compound	method	remark	result
I-42d CuInSe2(101) on P42/mnm MgF2(110)	r2SCAN+rVV10 with HSE06 band edges	-	valence band step from the substrate to the film 6.16 eV; conduction band step from the substrate to the film -2.73 eV
potassium tantalate (100) on BaHfN2(001)	r2SCAN+rVV10 with HSE06 band edges	-	valence band step from the substrate to the film -3.30 eV; conduction band step from the substrate to the film -2.01 eV
InSbS3(001) on SrTiN2(001)	r2SCAN+rVV10 with HSE06 band edges	-	valence band step from the substrate to the film -1.91 eV; conduction band step from the substrate to the film -1.67 eV
SrIn2P2(10-10) on AlGaAs2(100) [zincblende (110)]	r2SCAN+rVV10 with HSE06 band edges	-	valence band step from the substrate to the film 1.60 eV; conduction band step from the substrate to the film 0.853 eV
Cmcm TlI(001) on Fddd Sc2Se3(001)	r2SCAN+rVV10 with HSE06 band edges	-	valence band step from the substrate to the film -0.590 eV; conduction band step from the substrate to the film 0.411 eV
cubic gallium nitride (110) on cubic lanthanum aluminate (110)	r2SCAN+rVV10 with HSE06 band edges	-	valence band step from the substrate to the film 1.68 eV; conduction band step from the substrate to the film -0.183 eV
I-42d ZnGeP2(110) on P-4m2 Ga2AsP(100) [zincblende (110)]	r2SCAN+rVV10 with HSE06 band edges	-	valence band step from the substrate to the film -0.217 eV; conduction band step from the substrate to the film -0.109 eV
copper niobium selenide (110) on copper gallium sulfide (101)	r2SCAN+rVV10 with HSE06 band edges	-	valence band step from the substrate to the film -0.0594 eV; conduction band step from the substrate to the film -0.0946 eV
RbDyO2(10-14) on copper indium sulfide (101)	r2SCAN+rVV10 with HSE06 band edges	4f levels left out	valence band step from the substrate to the film -0.263 eV; conduction band step from the substrate to the film 3.59 eV
rhombohedral germanium telluride (11-20) on Ba2ZrO4(110), fit 2	r2SCAN+rVV10 with HSE06 band edges	-	valence band step from the substrate to the film 2.93 eV; conduction band step from the substrate to the film -0.978 eV
AlGaN2(010) [wurtzite (10-10)] on platinum(II) sulfide (112), fit 2	r2SCAN+rVV10 with HSE06 band edges	-	valence band step from the substrate to the film -1.44 eV; conduction band step from the substrate to the film 1.38 eV
Ca4Bi2O(001) on MgAl2Se4(0001), fit 2	r2SCAN+rVV10 with HSE06 band edges	-	valence band step from the substrate to the film 1.90 eV; conduction band step from the substrate to the film 0.865 eV
sodium chloride (110) on Sb2AsS2(20-1)	r2SCAN+rVV10 with HSE06 band edges	-	valence band step from the substrate to the film -3.17 eV; conduction band step from the substrate to the film 2.90 eV
germanium difluoride (101) on cadmium cyanamide (01-12)	r2SCAN+rVV10 with HSE06 band edges	-	valence band step from the substrate to the film -2.00 eV; conduction band step from the substrate to the film -0.456 eV
PtGeSe(010) on potassium fluoride (100)	r2SCAN+rVV10 with HSE06 band edges	-	valence band step from the substrate to the film 2.07 eV; conduction band step from the substrate to the film -5.43 eV
palladium diselenide (001) on molybdenum diselenide (0001)	r2SCAN+rVV10 with HSE06 band edges	-	valence band step from the substrate to the film 0.484 eV
RbHgF3(110) on gallium arsenide (110)	r2SCAN+rVV10 with HSE06 band edges	-	valence band step from the substrate to the film -2.07 eV; conduction band step from the substrate to the film -1.15 eV
lead sulfide (100) on silicon(110), fit 2	r2SCAN+rVV10 with HSE06 band edges	-	valence band step from the substrate to the film 0.125 eV; conduction band step from the substrate to the film -0.547 eV
magnesium cyanamide (01-12) on cubic carbon(111)	r2SCAN+rVV10 with HSE06 band edges	-	valence band step from the substrate to the film -0.334 eV; conduction band step from the substrate to the film -0.613 eV
lead zirconate (011) on Cu3AsS4(010)	r2SCAN+rVV10 with HSE06 band edges	-	valence band step from the substrate to the film -1.01 eV; conduction band step from the substrate to the film 1.55 eV
C2/c LuNbO4(010) on Pnma LaBO3(101)	r2SCAN+rVV10 with HSE06 band edges	-	valence band step from the substrate to the film 0.284 eV; conduction band step from the substrate to the film -1.25 eV
ruthenium diarsenide (010) on cubic hafnium oxide (111)	r2SCAN+rVV10 with HSE06 band edges	-	valence band step from the substrate to the film 1.84 eV; conduction band step from the substrate to the film -2.60 eV
indium antimonide (110) on strontium telluride (100), fit 2	r2SCAN+rVV10 with HSE06 band edges	-	valence band step from the substrate to the film 0.398 eV; conduction band step from the substrate to the film -1.71 eV
antimony telluride (0001) on indium phosphide (111)A, fit 2	r2SCAN+rVV10 with HSE06 band edges	-	valence band step from the substrate to the film -0.225 eV; conduction band step from the substrate to the film -1.40 eV
cesium auride (110) on tungsten diselenide (0001)	r2SCAN+rVV10 with HSE06 band edges	-	valence band step from the substrate to the film 1.02 eV; conduction band step from the substrate to the film 0.676 eV
silver aluminate (10-10) on calcium chloride (010)	r2SCAN+rVV10 with HSE06 band edges	-	valence band step from the substrate to the film 0.589 eV; conduction band step from the substrate to the film -3.58 eV
mercuric fluoride (111) on calcium oxide (100)	r2SCAN+rVV10 with HSE06 band edges	-	valence band step from the substrate to the film -1.73 eV; conduction band step from the substrate to the film -4.55 eV
iron diphosphide (001) on silica(101) [P41212], fit 3	r2SCAN+rVV10 with HSE06 band edges	-	valence band step from the substrate to the film 3.13 eV; conduction band step from the substrate to the film -2.81 eV
CsS(011) on cadmium diarsenide (100)	r2SCAN+rVV10 with HSE06 band edges	-	valence band step from the substrate to the film -0.489 eV; conduction band step from the substrate to the film 1.30 eV
cadmium chloride (0001) on germanium selenide (100)	r2SCAN+rVV10 with HSE06 band edges	-	valence band step from the substrate to the film -3.89 eV; conduction band step from the substrate to the film -0.357 eV
KErTe2(0001) on tungsten diselenide (0001)	r2SCAN+rVV10 with HSE06 band edges	4f levels left out	valence band step from the substrate to the film 1.27 eV; conduction band step from the substrate to the film 1.50 eV
cubic cadmium selenide (110) on K2PtS2(011)	r2SCAN+rVV10 with HSE06 band edges	-	valence band step from the substrate to the film -0.646 eV; conduction band step from the substrate to the film -1.66 eV